{"compound": "P21/c LaVO4(010) on Cmcm InI(111)", "method": "r²SCAN+rVV10", "work of separation per unit area [J/m2]": 0.565, "shortest interatomic distance across the interface [Å]": 2.39, "interface dipole barrier [eV]": -0.421}
{"compound": "film of orthorhombic Cu2SnTe3(010) on CsCl-type HoHg(100), fit 3", "method": "r²SCAN+rVV10", "work of separation per unit area [J/m2]": 2.53, "shortest interatomic distance across the interface [Å]": 2.80, "ΔΦ (Cu2SnTe3 relative to HoHg) [eV]": 1.20}
{"compound": "film of cubic ScPt3(110) on L21 Co2FeAl(110)", "method": "r²SCAN+rVV10", "work of separation per unit area [J/m2]": 4.66, "shortest interatomic distance across the interface [Å]": 2.48, "ΔΦ (ScPt3 relative to Co2FeAl) [eV]": -0.0277}
{"compound": "film of monoclinic PbTi3O7(100) on tetragonal CuGaSe2(110)", "method": "r²SCAN+rVV10", "work of separation per unit area [J/m2]": 0.766, "shortest interatomic distance across the interface [Å]": 1.83, "interface dipole barrier [eV]": -0.605}
{"compound": "W(110) on MgF2(100)", "method": "r²SCAN+rVV10", "remark": "this method failed a lab check: a work of adhesion's change between two substrates", "interface separation energy [J/m2]": 0.660, "work of adhesion (capped at twice the metal surface energy) [J/m2]": 0.656, "contact angle [deg]": 146}
{"compound": "film of rhombohedral MgPSe3(0001) on trigonal ZrSe2(0001)", "method": "r²SCAN+rVV10", "work of separation per unit area [J/m2]": 0.286, "shortest interatomic distance across the interface [Å]": 3.82, "interface dipole barrier [eV]": -0.0803}
{"compound": "Zr(0001) on C-terminated Ti3AlC(111)", "method": "r²SCAN+rVV10", "interface separation energy [J/m2]": 4.54, "work of adhesion (capped at twice the metal surface energy) [J/m2]": 3.90, "contact angle [deg]": 0, "equilibrium interface separation deq [Å]": 1.33}
{"compound": "film of hexagonal Ti2AlC(0001) on hexagonal Hf5Al3N(0001)", "method": "r²SCAN+rVV10", "work of separation per unit area [J/m2]": 4.06, "shortest interatomic distance across the interface [Å]": 2.71, "ΔΦ (Ti2AlC relative to Hf5Al3N) [eV]": 0.259}
{"compound": "film of hexagonal MoS2(0001) on cation-ordered rock-salt Li3NbO4(110)", "method": "r²SCAN+rVV10", "work of separation per unit area [J/m2]": 0.291, "shortest interatomic distance across the interface [Å]": 2.75, "interface dipole barrier [eV]": 0.0687}
{"compound": "P21/c Ba2Bi2O5(100) on R-3m NaLuS2(10-14)", "method": "r²SCAN+rVV10", "work of separation per unit area [J/m2]": 0.755, "shortest interatomic distance across the interface [Å]": 2.10, "interface dipole barrier [eV]": -0.877}
{"compound": "film of perovskite GdScO3(001) on cubic KBr(110)", "method": "r²SCAN+rVV10", "work of separation per unit area [J/m2]": 0.560, "shortest interatomic distance across the interface [Å]": 2.64, "interface dipole barrier [eV]": 0.940}
{"compound": "film of body-centered tetragonal In(110) on cubic Sr3SnO(110), fit 3", "method": "r²SCAN+rVV10", "work of separation per unit area [J/m2]": 1.24, "shortest interatomic distance across the interface [Å]": 2.55, "ΔΦ (In relative to Sr3SnO) [eV]": 2.20}
{"compound": "film of trigonal TiSe2(0001) on cubic TiN(100)", "method": "r²SCAN+rVV10", "work of separation per unit area [J/m2]": 1.23, "shortest interatomic distance across the interface [Å]": 2.72, "ΔΦ (TiSe2 relative to TiN) [eV]": 2.65}
{"compound": "Pnma SrCaSi(001) on R-3m KNdS2(0001)", "method": "r²SCAN+rVV10", "work of separation per unit area [J/m2]": 0.655, "shortest interatomic distance across the interface [Å]": 2.97, "interface dipole barrier [eV]": 3.11}
{"compound": "I41/amd Zr9S2(001) on Pm-3m HoTl(100)", "method": "r²SCAN+rVV10", "work of separation per unit area [J/m2]": 2.86, "shortest interatomic distance across the interface [Å]": 2.95, "ΔΦ (Zr9S2 relative to HoTl) [eV]": 0.235}
{"compound": "film of orthorhombic LaCrO3(110) on TiO2(101) (P4_2/mnm)", "method": "r²SCAN+rVV10", "work of separation per unit area [J/m2]": 2.17, "shortest interatomic distance across the interface [Å]": 1.88, "interface dipole barrier [eV]": -1.54}